DFT-PBE predicts that a substitutional Sn impurity at the In site (SnIn) (next to 1 P and 3 Sb) in In3PSb2 in No. 156 (on 1 of 12 sublattice sites) has a density of electronic states g(E) within roughly 0.4 eV on either side of the Fermi level of 0.126 states/eV per atom.